Computed values

[DFT (r2SCAN)] Zr6RuRh in I4/mmm, -2.4% (001) biaxial strain: unit-cell edge length a = 4.548 Å, cell length c = 15.30 Å, crystallographic density Dx = 7.884 g cm⁻³, mean nearest-neighbour distance = 2.892 Å, smallest first-neighbour distance of zirconium = 2.815 Å, longest Zr bond length in the first coordination shell = 3.847 Å
[DFT (PBEsol)] PtSi in P63/mmc, on the lattice of PtGe: mean density of states in a window of roughly ±0.2 eV centred on EF = 0.384 states/eV per atom, Fermi-surface average of vF = 8.396 10⁵ m/s, Voigt–Reuss–Hill shear modulus = 51.71 GPa, Young's modulus (Voigt–Reuss–Hill average) = 137.4 GPa, elastic constant C11 = 184.6 GPa, elastic constant C12 = 113.2 GPa
[DFT (PBEsol)] GeO2 (germania) in P6_3/mmc (remark: doubtful): hole effective mass (harmonic mean over directions) = 2.038 mₑ
[PET-OMat-S (machine-learned potential)] VFe2Sn3 in Cmmm: frequency of the lowest Γ-point optical mode (negative values denote imaginary frequencies) = 77.53 1/cm
[DFT (r2SCAN)] pyrite-type cobalt phosphosulfide: mean atomic volume = 13 Å³/atom
[GAM] VIrGe in P-42m: mean density of states in a window of roughly ±0.4 eV centred on EF = 0.592 states/eV per atom
[MACE-MPA-0 (machine-learned potential)] ZrTiMn2Co2 in C222_1: mean atomic volume = 13 Å³/atom
[SCAN] Hf4BP3 in Pm-3m, at p = 6 GPa: mean density of states in a window of roughly ±0.2 eV centred on EF = 0.326 states/eV per atom
[BEEF-vdW] CoPt5 in P4/mmm: net magnetic moment μ = 0.6 μB per atom
[EAM (force field)] Co2NiPd in P21/m: mean atomic volume = 12 Å³/atom
[hybrid DFT (HSE06)] Ti3Ru4Zn in R-3m: mean density of states in a window of roughly ±0.2 eV centred on EF = 0.438 states/eV per atom
[MS-PBEl] Cu2HgSiSe2Te2 in C2: computed VBM–CBM gap = 0.3 eV
[SevenNet-0 (machine-learned potential)] HgCu4S5 in I-4 (remark: without LO-TO splitting): maximum zone-center phonon frequency (no LO-TO splitting) = 287 1/cm
[DFT (r2SCAN)] YZnAl in P63/mmc, -1.2% biaxial strain in the (0001) plane: unit-cell edge length a = 4.372 Å, cell length c = 7.398 Å, crystallographic density Dx = 4.915 g cm⁻³, mean nearest-neighbour distance = 2.726 Å, smallest first-neighbour distance of aluminum = 2.524 Å, longest Al bond length in the first coordination shell = 2.524 Å
[PET-OMat-S (machine-learned potential)] Ru2CuAl6 in C2/c, uniaxial [010] strain of -1.5%: strain-induced change in total energy = 0.784 meV/atom, uniaxial tensile stress (negative in compression) = -0.791 GPa
[WC] Hg8S6TeSe in Pm (remark: doubtful: it includes the strain energy of another functional's geometry): E_f = -0.3 eV atom⁻¹